{"compound": "Ti3C2O2 (0001) surface", "space_group": "R-3m, rhombohedral", "method": "DFT-r2SCAN", "work function [eV]": 5.89}
{"compound": "Nb3W5", "space_group": "Im-3m", "method": "DFT-r2SCAN", "average volume per atom [Å3/atom]": 16.5}
{"compound": "Ag4PbMg13In2Te20 (100) surface", "space_group": "P1, triclinic", "method": "r2SCAN+rVV10", "surface energy γ [J/m2]": 0.44}
{"compound": "SiNF", "space_group": "R3m, rhombohedral", "method": "r2SCAN+rVV10", "average volume per atom [Å3/atom]": 11.3}
{"compound": "Cs3LuH6 (101) surface", "space_group": "P-1, triclinic", "method": "HSE06, as a correction to r2SCAN", "IP (HSE06, most stable facet) [eV]": 4.04, "depth of the HSE06 conduction band minimum below the vacuum level [eV]": 0.33}
{"compound": "PdIn16Ge7S32 (001) surface", "space_group": "C2/m, monoclinic", "method": "DFT-r2SCAN", "ionization energy [eV]": 5.32}
{"compound": "La3GdW6O24", "space_group": "P1, triclinic", "method": "HSEsol", "theoretical Eg (direct) [eV]": 5.41, "density [g/cm³]": 6.93, "E_hull (compound itself excluded from the hull) [meV atom⁻¹]": 5}
{"compound": "Sc4Ti3WN8", "space_group": "R-3m, rhombohedral", "method": "DFT-r2SCAN", "B0 [GPa]": 265}
{"compound": "SiC", "space_group": "P3m1", "system": "neutral Si vacancy, Si-rich", "method": "DFT-r2SCAN", "E_form [eV]": 4.96}
{"compound": "CeCuZn7Co15S32", "space_group": "R3m, rhombohedral", "method": "DFT-r2SCAN", "total magnetic moment per atom [μB/atom]": 0.00}
{"compound": "Ca2Co14B", "space_group": "P4_2/mnm, tetragonal", "method": "DFT-r2SCAN", "E_form [eV per atom]": -0.01}
{"compound": "Ba6Sc2Te3O18 (310) surface", "space_group": "Immm, orthorhombic", "method": "DFT-r2SCAN", "surface energy γ [J/m2]": 1.18}
{"compound": "(AsH3)(H2S)7(As4S4)4", "space_group": "P1", "method": "r2SCAN+rVV10", "total magnetic moment per atom [μB/atom]": 0.00}
{"compound": "GaAsO4", "space_group": "Cmcm", "method": "G0W0 with spin-orbit coupling", "theoretical VBM–CBM gap [eV]": 4.95}
{"compound": "Sc9Sb3N8", "space_group": "P-3m1, trigonal", "method": "DFT-r2SCAN", "density [g/cm³]": 5.05, "E_hull (compound itself excluded from the hull) [meV atom⁻¹]": 61, "atomization energy per atom [eV per atom]": 5.90, "D(EF) [per eV per atom]": 0.17}
{"compound": "BaCu2O4", "space_group": "P4/mnc", "method": "r2SCAN+rVV10", "shear modulus μ [GPa]": 26, "Young modulus [GPa]": 70}